Relaxed structures from a DFT study of a Si dangling bond (backed by three Si) near the interface of Al2O3 on Si(001)

They can include metastable forms and reference structures, such as a clean host or a free molecule. Learned potentials proposed many of the starting structures, and made any amorphous part.

A reaction's end (Al54FH5O94Si104), relaxed in r2SCAN:
258
Lattice="10.8885 0 0 0 10.8885 0 0.0498 0.3116 31.9149" pbc="T T T"
O 1.429 4.265 0.051
O 4.014 7.106 0.117
Si 8.366 2.595 0.549
Si 0.203 5.306 0.512
Si 5.083 5.939 0.537
Si 5.992 10.472 0.517
Si 10.7 0.47 0.692
Si 2.553 3.217 0.681
Si 3.026 8.278 0.717
Si 7.795 8.913 0.806
Si 1.357 6.988 1.795
Si 6.837 7.002 1.808
Si 6.859 1.382 1.858
Si 9.556 4.181 1.883
Si 1.44 1.579 1.958
Si 4.096 4.361 1.982
Si 4.301 9.705 2
Si 9.548 9.794 2.029
Si 2.845 0.187 3.24
Si 5.516 2.88 3.165
Si 8.212 5.619 3.166
Si 0.064 8.335 3.223
Si 0.014 2.886 3.325
Si 2.702 5.698 3.301
Si 8.194 0.22 3.411
Si 5.566 8.309 3.355
Si 4.159 1.569 4.606
Si 1.39 4.279 4.644
Si 6.861 4.255 4.556
Si 9.561 6.981 4.579
Si 1.441 9.706 4.578
Si 9.58 1.562 4.721
Si 4.122 6.99 4.657
Si 6.884 9.675 4.724
Si 0.079 0.156 5.979
Si 5.49 0.189 6.002
Si 2.773 2.906 5.972
Si 8.199 2.941 6.004
Si 0.029 5.639 5.982
Si 5.495 5.595 5.953
Si 8.25 8.312 6.025
Si 2.776 8.366 5.989
Si 1.42 1.53 7.343
Si 4.138 4.256 7.328
Si 1.413 6.994 7.341
Si 6.85 6.951 7.346
Si 6.858 1.55 7.361
Si 9.569 4.283 7.362
Si 4.124 9.713 7.361
Si 9.615 9.695 7.351
Si 2.76 0.168 8.72
Si 8.242 0.172 8.697
Si 0.04 2.888 8.698
Si 5.483 2.91 8.703
Si 2.784 5.617 8.686
Si 8.213 5.622 8.728
Si 0.067 8.349 8.715
Si 5.493 8.333 8.699
Si 4.129 1.536 10.043
Si 1.411 4.255 10.038
Si 6.877 9.691 10.048
Si 9.578 1.528 10.095
Si 6.855 4.251 10.075
Si 4.142 6.962 10.073
Si 9.576 7.009 10.06
Si 1.402 9.698 10.101
Si 5.527 0.198 11.371
Si 2.751 2.869 11.392
Si 8.181 2.875 11.446
Si 0.049 5.634 11.376
Si 5.54 5.63 11.447
Si 2.767 8.312 11.427
Si 8.22 8.343 11.447
Si 0.034 0.158 11.481
Si 4.169 4.194 12.7
Si 9.545 4.308 12.713
Si 4.189 9.704 12.678
Si 1.409 1.536 12.812
Si 6.836 1.5 12.844
Si 1.386 6.95 12.789
Si 6.91 6.982 12.859
Si 9.528 9.699 12.862
Si 2.825 5.532 14.012
Si 10.846 2.955 14.061
Si 5.532 8.435 14.106
Si 2.857 11.005 14.064
Si 5.452 2.876 14.174
Si 8.274 5.583 14.234
Si 10.882 8.288 14.175
Si 8.152 0.16 14.283
Si 4.152 6.984 15.262
Si 1.447 4.201 15.368
Si 1.441 9.687 15.374
Si 9.5 1.672 15.524
Si 6.829 4.205 15.546
Si 4.101 1.484 15.563
Si 9.6 6.95 15.688
Si 6.768 9.692 15.722
Si 0.458 0.615 16.416
Si 2.159 2.292 16.575
Si 2.675 8.148 16.62
Si 5.684 5.913 16.651
Si 0.521 5.812 16.76
Si 7.974 8.104 17.027
Si 5.59 0.439 17.097
Si 7.956 2.733 17.05
O 1.573 7.027 17.157
O 6.85 6.913 17.287
O 6.965 1.389 17.509
H 0.139 0.324 17.842
H 4.886 5.372 17.769
O 3.607 8.719 17.796
O 2.196 2.356 18.236
O 0.436 5.038 18.2
O 8.526 8.754 18.391
O 8.298 3.348 18.48
O 5.187 0.381 18.73
Al 1.059 3.623 19.25
Al 1.611 0.846 19.281
O 1.499 10.021 19.26
Al 7.024 0.883 19.41
Al 3.743 8.254 19.454
O 8.784 0.607 19.597
O 2.501 4.664 19.595
O 5.442 7.602 19.599
O 0.342 2.045 19.679
O 5.421 4.688 19.821
Al 1.166 6.042 19.756
O 7.928 5.606 19.863
Al 8.649 9.63 19.93
Al 6.265 6.143 20.044
O 2.256 7.467 19.993
O 10.696 7.202 20.088
Al 7.643 3.771 20.155
O 6.589 2.292 20.316
Al 0.861 8.777 20.342
O 6.91 10.155 20.299
Al 4.436 0.201 20.418
O 2.89 1.04 20.505
Al 9.832 1.593 20.629
Al 3.909 4.416 20.573
O 0.269 4.674 20.566
Al 9.13 6.622 20.709
O 4.292 9.393 20.692
O 10.176 9.625 20.791
Al 6.035 8.704 20.963
O 8.083 8.099 21.082
O 9.078 3.125 21.166
O 4.14 3.019 21.623
O 6.117 6.599 21.791
O 5.243 0.717 21.917
O 10.614 0.92 22.041
Al 2.805 1.907 22.049
O 3.416 5.481 22.001
Al 5.858 2.488 22.067
O 6.937 4.045 22.059
Al 10.447 4.419 22.144
O 1.38 9.204 22.094
O 9.095 5.678 22.237
O 1.524 3.122 22.36
Al 10.644 10.021 22.505
O 6.228 9.124 22.726
Al 4.661 6.45 22.753
O 7.378 1.657 22.909
Al 8.203 8.423 22.895
Al 6.684 10.918 22.906
Al 8.334 3.109 22.985
Al 2.18 4.64 22.978
O 0.727 5.598 23.045
Al 7.227 5.56 23.112
O 3.977 7.951 23.225
O 9.998 8.285 23.161
O 8.367 10.202 23.237
O 2.168 0.897 23.319
O 10.079 3.156 23.448
Al 2.423 8.748 23.392
Al 0.43 1.794 23.512
Al 10.892 6.97 23.941
O 5.297 2.714 23.963
O 5.486 5.551 23.992
O 7.66 7.125 23.968
Al 4.975 9.167 24.241
O 10.768 10.798 24.238
O 7.956 4.335 24.322
O 2.989 4.126 24.436
O 5.75 10.807 24.49
O 1.454 7.828 24.56
Al 4.756 4.184 24.711
O 3.205 9.759 24.674
Al 9.154 10.446 24.824
Al 2.151 0.42 25.068
Al 5.086 1.397 25.078
O 1.051 2.041 25.297
O 10.268 6.118 25.354
Al 8.859 5.053 25.623
O 5.678 8.253 25.586
O 3.457 1.543 25.674
Al 7.386 7.652 25.669
O 8.592 9.001 25.669
Al 2.345 3.129 25.854
O 8.557 0.554 26.179
Al 1.977 8.406 26.19
O 1.445 10.194 26.426
O 4.506 4.28 26.487
O 7.728 6.082 26.491
O 5.878 1.962 26.568
O 1.897 4.866 26.642
O 3.439 7.429 26.725
O 9.884 4.182 26.8
Al 0.301 5.715 26.904
Al 3.501 5.705 27.113
Al 7.355 1.309 27.173
O 0.787 7.493 27.178
Al 8.236 9.715 27.321
Al 5.156 8.097 27.358
O 7.191 8.269 27.543
O 2.763 2.82 27.718
Al 4.734 2.81 27.682
Al 0.411 10.833 27.726
Al 9.666 2.946 27.984
O 9.94 9.692 27.956
O 5.49 6.451 28.128
O 7.966 2.572 28.177
O 7.064 10.83 28.217
O 10.622 1.491 28.316
Al 7.59 6.634 28.257
O 4.673 9.393 28.365
Al 10.652 8.105 28.491
O 9.425 6.893 28.561
O 0.491 5.207 28.677
O 4.445 1.304 28.8
Al 1.891 4.163 28.76
O 3.3 5.223 28.88
O 1.787 10.917 28.936
Al 2.714 1.506 28.955
O 5.595 3.726 28.978
Al 5.469 10.696 29.12
O 7.983 5.122 29.202
Al 4.979 5.348 29.4
Al 7.293 3.571 29.508
Al 9.797 5.374 29.589
O 9.903 3.469 29.679
O 1.648 2.681 29.863
O 0.592 8.545 29.892
O 7.113 7.463 29.97
Al 10.867 2.05 30.149
H 7.829 7.976 30.383
Al 1.39 9.928 30.377
H 6.809 6.787 30.602
O 5.76 10.87 30.845
O 0.379 0.419 31.045
O 5.545 5.607 31.016
O 7.525 3.171 31.162
O 10.234 5.985 31.162
F 8.565 9.07 31.238
H 3.416 2.913 31.512
O 2.622 9.647 31.508
O 9.777 1.993 31.904

A reaction's end (Al54FH5O94Si104), relaxed in r2SCAN:
258
Lattice="10.8885 0 0 0 10.8885 0 0.0498 0.3116 31.9149" pbc="T T T"
O 1.431 4.241 0.044
O 9.811 1.733 0.162
O 4.053 7.044 0.161
Si 0.244 5.32 0.521
Si 5.135 5.879 0.548
Si 5.96 10.487 0.496
Si 8.362 2.596 0.588
Si 7.723 8.845 0.613
Si 2.546 3.19 0.714
Si 3.029 8.199 0.694
Si 10.748 0.48 0.88
Si 1.37 6.965 1.847
Si 6.826 7.012 1.802
Si 6.832 1.372 1.862
Si 9.539 4.227 1.869
Si 9.467 9.724 1.949
Si 4.097 4.339 2.002
Si 4.248 9.715 1.954
Si 1.451 1.629 2.092
Si 5.502 2.862 3.187
Si 8.2 5.648 3.172
Si 0.021 8.335 3.208
Si 2.846 0.18 3.284
Si 2.706 5.667 3.334
Si 5.521 8.313 3.322
Si 8.167 0.172 3.38
Si 10.872 2.944 3.364
Si 4.161 1.557 4.642
Si 6.851 4.257 4.551
Si 9.551 6.984 4.595
Si 1.408 9.698 4.578
Si 9.544 1.548 4.694
Si 1.371 4.294 4.691
Si 4.109 6.996 4.662
Si 6.842 9.667 4.713
Si 0.054 0.163 5.971
Si 5.482 0.179 6.027
Si 2.757 2.897 5.989
Si 8.178 2.928 5.998
Si 5.483 5.597 5.953
Si 0.011 5.653 6.014
Si 8.221 8.315 6.021
Si 2.748 8.36 5.992
Si 1.398 1.523 7.349
Si 4.124 4.258 7.332
Si 9.589 9.701 7.346
Si 6.844 1.549 7.374
Si 9.548 4.271 7.363
Si 6.834 6.949 7.35
Si 1.396 7.001 7.364
Si 4.1 9.705 7.367
Si 2.739 0.162 8.726
Si 8.227 0.173 8.706
Si 0.021 2.884 8.704
Si 5.465 2.911 8.709
Si 2.769 5.615 8.695
Si 8.194 5.615 8.729
Si 5.472 8.327 8.704
Si 0.042 8.359 8.72
Si 4.109 1.534 10.045
Si 1.394 4.252 10.042
Si 6.858 9.689 10.05
Si 9.564 1.526 10.105
Si 6.837 4.249 10.082
Si 4.126 6.959 10.083
Si 9.558 7.007 10.06
Si 1.381 9.699 10.11
Si 5.51 0.197 11.372
Si 2.732 2.867 11.396
Si 0.032 5.634 11.378
Si 2.747 8.309 11.432
Si 8.201 8.34 11.449
Si 0.018 0.157 11.492
Si 8.166 2.874 11.452
Si 5.524 5.628 11.455
Si 4.149 4.191 12.703
Si 9.53 4.308 12.718
Si 4.172 9.702 12.679
Si 1.395 1.536 12.82
Si 6.82 1.497 12.846
Si 1.368 6.947 12.794
Si 6.894 6.981 12.864
Si 9.511 9.694 12.866
Si 2.808 5.531 14.017
Si 10.833 2.957 14.066
Si 5.516 8.433 14.108
Si 2.842 11.001 14.069
Si 5.434 2.872 14.173
Si 8.26 5.584 14.239
Si 10.864 8.285 14.182
Si 8.139 0.159 14.285
Si 4.134 6.985 15.266
Si 1.433 4.2 15.375
Si 1.423 9.685 15.38
Si 9.487 1.671 15.526
Si 6.809 4.206 15.542
Si 4.09 1.478 15.563
Si 9.587 6.946 15.701
Si 6.757 9.687 15.721
Si 0.444 0.615 16.423
Si 2.15 2.288 16.576
Si 2.659 8.147 16.627
Si 5.666 5.912 16.652
Si 0.509 5.807 16.774
Si 7.939 2.737 17.041
Si 7.958 8.102 17.036
Si 5.585 0.432 17.091
O 1.561 7.024 17.171
O 6.832 6.91 17.294
O 6.956 1.387 17.503
H 0.13 0.321 17.849
H 4.866 5.373 17.769
O 3.592 8.726 17.799
O 2.201 2.353 18.236
O 0.43 5.032 18.216
O 8.502 8.753 18.404
O 8.267 3.357 18.47
O 5.192 0.367 18.725
Al 1.619 0.848 19.291
Al 1.083 3.62 19.253
O 1.494 10.025 19.274
Al 7.021 0.888 19.403
Al 3.736 8.266 19.457
O 8.78 0.609 19.593
O 2.527 4.67 19.571
O 5.435 7.617 19.595
O 0.346 2.049 19.675
O 5.447 4.684 19.819
O 7.924 5.623 19.848
Al 1.177 6.042 19.754
Al 8.638 9.642 19.938
Al 6.262 6.16 20.029
O 2.253 7.472 19.997
Al 7.607 3.783 20.14
O 10.695 7.196 20.084
O 6.576 2.286 20.319
Al 0.855 8.775 20.348
O 6.896 10.172 20.322
Al 4.456 11.086 20.414
O 2.918 1.048 20.488
Al 9.828 1.609 20.617
Al 3.925 4.417 20.566
O 0.321 4.665 20.591
Al 9.115 6.648 20.689
O 4.285 9.394 20.707
O 10.167 9.619 20.799
Al 6.027 8.704 20.98
O 9.06 3.14 21.138
O 8.067 8.114 21.082
O 4.163 3.034 21.627
O 6.104 6.609 21.782
O 5.218 0.729 21.937
O 10.616 0.922 22.026
O 3.411 5.484 21.988
Al 2.875 1.869 22.06
Al 5.863 2.494 22.077
O 6.934 4.052 22.058
Al 10.422 4.465 22.134
O 1.376 9.19 22.1
O 9.082 5.706 22.215
O 1.577 3.069 22.37
Al 10.646 10.025 22.513
O 6.217 9.13 22.745
Al 4.652 6.448 22.754
O 7.377 1.662 22.905
Al 8.207 8.433 22.891
Al 6.666 10.926 22.92
Al 8.337 3.115 22.964
Al 2.184 4.62 22.966
O 0.727 5.589 23.06
Al 7.221 5.567 23.1
O 3.989 7.954 23.25
O 9.997 8.29 23.162
O 8.349 10.207 23.241
O 2.226 0.806 23.283
Al 0.463 1.835 23.442
O 10.085 3.179 23.4
Al 2.439 8.769 23.395
Al 10.921 6.994 23.939
O 5.311 2.717 23.993
O 5.493 5.553 23.988
O 7.649 7.136 23.955
O 10.747 10.789 24.239
O 7.981 4.353 24.305
Al 4.987 9.162 24.282
O 3.013 4.129 24.419
O 5.731 10.819 24.508
O 1.481 7.836 24.564
Al 4.762 4.194 24.732
O 3.22 9.718 24.747
Al 9.131 10.456 24.825
Al 2.152 0.451 25.051
Al 5.074 1.41 25.117
O 1.089 2.08 25.149
O 10.248 6.21 25.36
Al 8.872 5.099 25.596
Al 7.388 7.662 25.643
O 3.44 1.566 25.712
O 5.705 8.274 25.656
O 8.556 9.009 25.685
Al 2.295 3.167 25.838
O 8.474 0.537 26.177
Al 2.061 8.461 26.165
O 1.466 10.224 26.4
O 4.483 4.318 26.511
O 1.841 4.926 26.505
O 7.692 6.092 26.454
O 5.845 1.99 26.611
O 9.877 4.322 26.836
O 3.483 7.402 26.777
Al 0.29 5.747 26.906
Al 3.372 5.666 27.086
Al 7.35 1.381 27.2
O 0.845 7.558 27.197
Al 8.172 9.781 27.317
Al 5.182 8.079 27.436
Al 0.351 10.928 27.59
O 10.914 1.715 27.69
Al 4.673 2.819 27.718
O 2.693 2.892 27.743
O 7.245 8.289 27.685
Al 9.771 2.966 27.919
O 9.923 9.745 27.893
O 8.033 2.682 28.099
Al 7.601 6.584 28.187
O 7.001 10.894 28.227
O 5.665 6.515 28.304
Al 10.564 8.164 28.338
O 4.655 9.392 28.392
O 9.454 6.864 28.481
O 0.563 5.245 28.688
O 4.286 1.292 28.777
Al 2.529 1.476 28.88
Al 1.878 4.124 28.931
O 3.322 5.204 28.874
O 5.643 3.705 28.97
O 1.594 10.852 28.953
Al 5.392 10.748 29.117
O 7.982 5.232 29.329
Al 5.022 5.328 29.427
Al 7.365 3.601 29.5
O 9.931 3.502 29.648
Al 9.843 5.386 29.582
F 9.547 0.87 29.734
O 1.523 2.596 29.901
O 0.298 8.555 29.979
Al 10.686 2.009 30.343
H 8.376 9.651 30.448
Al 1.293 9.963 30.444
H 0.111 7.791 30.582
O 5.684 10.946 30.835
O 8.223 8.839 30.952
O 7.611 3.128 31.138
O 5.519 5.493 31.057
O 10.433 6.154 31.088
O 0.562 0.42 31.318
O 2.577 9.341 31.33
H 3.367 2.851 31.536

A reaction's end (Al54FH5O94Si104), relaxed in r2SCAN:
258
Lattice="10.8885 0 0 0 10.8885 0 0.0498 0.3116 31.9149" pbc="T T T"
O 1.447 4.247 0.067
O 4.077 7.116 0.09
Si 8.38 2.591 0.548
Si 0.23 5.295 0.531
Si 5.104 5.905 0.514
Si 6.023 10.47 0.545
Si 10.721 0.467 0.695
Si 2.575 3.205 0.698
Si 3.069 8.265 0.701
Si 7.798 8.868 0.814
Si 1.395 6.978 1.793
Si 6.84 6.968 1.811
Si 6.882 1.379 1.872
Si 9.571 4.172 1.889
Si 1.455 1.57 1.97
Si 4.11 4.359 1.999
Si 4.318 9.693 2.006
Si 9.565 9.771 2.005
Si 2.859 0.173 3.247
Si 5.528 2.873 3.174
Si 8.224 5.605 3.173
Si 0.086 8.324 3.212
Si 0.023 2.872 3.333
Si 2.714 5.684 3.315
Si 8.215 0.196 3.406
Si 5.575 8.283 3.356
Si 4.173 1.557 4.611
Si 6.875 4.242 4.563
Si 9.578 6.972 4.574
Si 1.453 9.694 4.581
Si 9.592 1.542 4.723
Si 1.396 4.269 4.652
Si 4.131 6.978 4.668
Si 6.894 9.658 4.719
Si 0.092 0.144 5.983
Si 5.504 0.175 6.001
Si 2.785 2.895 5.974
Si 8.211 2.924 6.007
Si 0.037 5.629 5.987
Si 5.508 5.584 5.959
Si 8.265 8.301 6.022
Si 2.785 8.355 5.996
Si 1.432 1.521 7.346
Si 4.148 4.246 7.331
Si 6.863 6.943 7.346
Si 1.421 6.984 7.346
Si 6.867 1.537 7.363
Si 9.577 4.272 7.364
Si 4.135 9.704 7.363
Si 9.625 9.685 7.352
Si 2.771 0.16 8.722
Si 8.252 0.162 8.699
Si 0.05 2.88 8.699
Si 5.492 2.9 8.704
Si 2.794 5.608 8.689
Si 8.222 5.612 8.729
Si 0.075 8.341 8.718
Si 5.504 8.324 8.7
Si 4.137 1.529 10.046
Si 1.42 4.248 10.04
Si 6.885 9.684 10.05
Si 9.587 1.521 10.095
Si 6.862 4.243 10.075
Si 4.151 6.956 10.074
Si 9.584 7.002 10.062
Si 1.411 9.691 10.102
Si 5.536 0.192 11.372
Si 2.759 2.864 11.394
Si 8.189 2.869 11.447
Si 0.057 5.628 11.377
Si 5.548 5.624 11.448
Si 2.775 8.307 11.427
Si 8.227 8.336 11.448
Si 0.042 0.152 11.482
Si 4.176 4.19 12.701
Si 9.551 4.304 12.714
Si 4.196 9.7 12.679
Si 1.416 1.532 12.813
Si 6.843 1.496 12.845
Si 1.393 6.946 12.789
Si 6.916 6.978 12.859
Si 9.534 9.696 12.861
Si 2.832 5.53 14.012
Si 10.851 2.952 14.061
Si 5.538 8.432 14.106
Si 2.864 11.002 14.065
Si 5.46 2.873 14.175
Si 8.281 5.58 14.234
Si 10.888 8.286 14.173
Si 8.159 0.157 14.284
Si 4.157 6.983 15.263
Si 1.451 4.202 15.365
Si 1.445 9.685 15.374
Si 9.504 1.67 15.526
Si 6.835 4.205 15.546
Si 4.105 1.484 15.563
Si 9.603 6.952 15.687
Si 6.771 9.692 15.723
Si 0.465 0.616 16.415
Si 2.163 2.295 16.573
Si 2.679 8.147 16.619
Si 5.689 5.912 16.651
Si 0.523 5.815 16.755
Si 7.976 8.105 17.028
Si 5.592 0.44 17.097
Si 7.961 2.734 17.051
O 1.577 7.026 17.159
O 6.854 6.911 17.292
O 6.966 1.392 17.511
H 0.148 0.328 17.842
H 4.891 5.369 17.767
O 3.607 8.723 17.797
O 2.192 2.362 18.235
O 0.432 5.042 18.194
O 8.526 8.757 18.392
O 8.302 3.349 18.481
O 5.188 0.386 18.732
Al 1.051 3.63 19.246
Al 1.606 0.851 19.275
O 1.499 10.026 19.262
Al 7.022 0.889 19.409
Al 3.739 8.261 19.454
O 8.782 0.613 19.597
O 2.493 4.67 19.596
O 5.439 7.607 19.6
O 0.339 2.051 19.679
Al 1.159 6.05 19.749
O 5.417 4.696 19.819
O 7.927 5.61 19.864
Al 8.648 9.636 19.929
Al 6.264 6.148 20.044
O 2.252 7.473 19.994
O 10.692 7.212 20.087
Al 7.645 3.776 20.153
O 6.589 2.3 20.315
Al 0.858 8.783 20.343
O 6.91 10.162 20.302
Al 4.43 0.208 20.417
O 2.883 1.047 20.502
Al 9.829 1.599 20.629
Al 3.904 4.424 20.569
O 0.254 4.686 20.556
Al 9.13 6.626 20.71
O 4.289 9.4 20.692
O 10.174 9.634 20.791
Al 6.032 8.712 20.959
O 8.08 8.103 21.083
O 9.078 3.132 21.17
O 4.133 3.026 21.618
O 6.116 6.604 21.792
O 5.243 0.725 21.913
O 10.607 0.93 22.045
Al 2.789 1.924 22.039
O 3.416 5.489 21.997
Al 5.854 2.497 22.063
O 6.935 4.053 22.059
Al 10.448 4.42 22.14
O 1.374 9.213 22.096
O 9.093 5.685 22.242
O 1.51 3.142 22.345
Al 10.638 10.031 22.504
O 6.222 9.13 22.723
Al 4.657 6.458 22.751
O 7.375 1.666 22.909
Al 8.197 8.428 22.894
Al 6.684 10.926 22.897
Al 8.33 3.118 22.985
Al 2.176 4.653 22.97
O 0.726 5.611 23.033
Al 7.222 5.566 23.111
O 3.968 7.956 23.226
O 9.991 8.293 23.162
O 8.364 10.207 23.233
O 2.156 0.923 23.317
Al 2.416 8.758 23.394
Al 0.424 1.804 23.519
O 10.074 3.166 23.455
Al 10.883 6.973 23.932
O 5.293 2.726 23.953
O 5.48 5.563 23.995
O 7.651 7.133 23.972
Al 4.966 9.184 24.223
O 10.764 10.809 24.24
O 7.947 4.341 24.324
O 2.978 4.135 24.428
O 5.755 10.815 24.485
O 1.441 7.84 24.561
O 3.206 9.79 24.648
Al 4.744 4.193 24.702
Al 9.15 10.453 24.821
Al 2.154 0.437 25.065
Al 5.092 1.408 25.066
O 1.058 2.055 25.305
O 10.27 6.111 25.345
Al 8.858 5.051 25.622
O 5.658 8.271 25.584
O 3.466 1.551 25.674
Al 7.376 7.656 25.671
O 8.585 9.005 25.665
Al 2.356 3.148 25.86
O 8.557 0.556 26.18
Al 1.922 8.405 26.199
O 1.441 10.199 26.427
O 4.493 4.271 26.475
O 7.738 6.087 26.504
O 5.885 1.962 26.558
O 1.919 4.884 26.664
O 3.401 7.479 26.746
O 9.887 4.181 26.796
Al 0.312 5.707 26.89
Al 7.363 1.324 27.172
Al 3.563 5.739 27.162
O 0.733 7.496 27.18
Al 5.12 8.094 27.334
Al 8.232 9.72 27.314
O 7.179 8.26 27.521
O 2.767 2.822 27.719
Al 4.73 2.806 27.662
Al 0.409 10.842 27.736
Al 9.669 2.959 27.997
O 9.931 9.704 27.961
O 5.372 6.416 28.062
O 7.968 2.586 28.18
O 7.057 10.836 28.207
O 10.619 1.499 28.329
Al 7.602 6.644 28.269
Al 10.631 8.119 28.517
O 4.819 9.257 28.573
Al 1.877 4.182 28.746
O 0.463 5.226 28.668
O 9.377 6.949 28.659
O 4.438 1.276 28.782
O 3.286 5.216 28.904
O 1.8 10.923 28.93
Al 2.708 1.523 28.961
O 5.596 3.714 28.95
O 7.964 5.145 29.223
Al 5.491 10.723 29.154
Al 4.971 5.325 29.42
Al 7.283 3.583 29.516
Al 9.787 5.391 29.619
O 9.899 3.486 29.689
H 6.165 8.15 29.684
O 1.641 2.699 29.857
O 6.86 7.499 29.918
O 0.612 8.563 29.888
Al 10.865 2.066 30.166
H 7.558 7.991 30.391
Al 1.416 9.938 30.381
O 5.807 10.884 30.866
O 0.408 0.427 31.048
O 5.435 5.432 31.056
O 7.539 3.148 31.157
O 10.266 5.984 31.181
F 8.484 8.957 31.215
H 3.425 2.885 31.528
O 2.658 9.638 31.494
O 9.797 1.99 31.902
